First-principles data

- monoclinic Sc3In2N5 (C2/m): HSE06 V/N 12 Å3/atom
- cubic In2Zn6N (Fm-3m): PBEsol calculated band gap 0.0 eV
- tetragonal In4CuPd (P4/mmm): r²SCAN formation energy from the elements -0.3 eV per atom
- orthorhombic SrGe4Se2S3 (Immm): r2SCAN+rVV10+SOC calculated direct band gap 0.663 eV